Calculated properties

Compound; Symmetry; System; Theory; Remark; Work function [eV]
yttrium palladium arsenide YPdAs; -; (100) surface slab, thickness t ≈ 14 Å (ordered-cell indices), Lu substitution at the outermost Y sites; DFT (PBEsol); -; 2.75
Cu7Al3; C2/m; (110) surface, 7.1 Å film; DFT (r2SCAN); doubtful: the cells may differ in a second way, such as a distortion that only some of them made, so their differences needn't come from the stated change; 4.48
(11-20) hexagonal Au-Sn-Bi compound Au₂SnBi surface; P-6m2, hexagonal; 8.9-Å-thick slab; BLYP; -; 4.09
(0 0 1) orthorhombic InTeS surface; Cmcm, orthorhombic; 14.2-Å-thick slab; mBEEF; -; 5.12
(10-10) hexagonal scandium rhodium arsenide ScRhAs surface; P-62m, hexagonal; 5.7-Å-thick slab; HSE03; -; 3.62
Ta4Mo3; R3m; (11-20) surface, 9.1 Å film; hybrid DFT (HSE06); -; 4.76
Ti2IrO5; C2/m; (001) surface, 9.7 Å film; DFT (PBEsol); -; 3.34
(1 1 0) orthorhombic calcium copper oxide CaCuO₂ surface; Cmmm, orthorhombic; 13.5-Å-thick slab; AM05; -; 5.48
ZrCrAlC; P-6m2; (11-20) surface, 7.7 Å film; BLYP; doubtful; 2.48
(0 1 0) monoclinic Ca-Pd-Au compound Ca₂PdAu surface; P2₁/m, monoclinic; 8.9-Å-thick slab; WC; -; 2.58
(1 1 0) B2 ScCo surface; -; 6.5-Å-thick slab; PBEsol+SOC; doubtful; 4.14
(1 0 0) tetragonal lanthanum tin selenide LaSnSe surface; P4/nmm, tetragonal; 12.5-Å-thick slab; BEEF-vdW; -; 4.08
(1 0 0) tetragonal sodium iron antimonide NaFe₂Sb₂ surface; I4/mmm, tetragonal; 3.5-Å-thick slab; DFT (PBEsol); doubtful; 4.23
(1 0 0) orthorhombic Sr-La-Au compound SrLa₅Au₆ surface; Cmmm, orthorhombic; 7.9-Å-thick slab; DFT (PBEsol); -; 2.88
Pt-Ag compound Pt₃Ag₂; -; (0001) surface slab, slab thickness of about 12 Å; DFT (PBEsol); -; 5.99
Y-Au-In compound YAu₂In; -; (110) surface slab, slab thickness of about 7 Å; DFT (r2SCAN); doubtful; 3.88
TiNiSi; P-62m; (10-10) surface, 20.9 Å film; hybrid DFT (HSE06); -; 3.52
(3 1 1) cubic Rh-Co compound RhCo₃ surface; Pm-3m, cubic; 6.5-Å-thick slab; DFT (r2SCAN); -; 4.56
YNiGe2; Cmcm; (001) surface, 6.2 Å film; DFT (PBEsol); -; 4.25
(1 1 0) tetragonal zirconium titanium carbide Zr₄TiC₅ surface; I4/mmm, tetragonal; 9.2-Å-thick slab; DFT (LDA); -; 4.40
(1 1 0) cubic Ni-Cu-Zn-Al compound NiCuZnAl surface; F-43m, cubic; 4.1-Å-thick slab; DFT (r2SCAN); doubtful; 4.47
(0 0 1) orthorhombic niobium boride Nb₂B₃ surface; Cmcm, orthorhombic; 9.3-Å-thick slab; HSE12s; -; 4.12
(1 0 0) tetragonal lanthanum antimonide LaSb₂ surface; P4/nmm, tetragonal; 4.5-Å-thick slab; hybrid DFT (HSE06); -; 3.73
(1 0 1) tetragonal Sr-Ni-In compound SrNi₄In₂ surface; I4/mcm, tetragonal; 13.8-Å-thick slab; DFT (r2SCAN); -; 3.53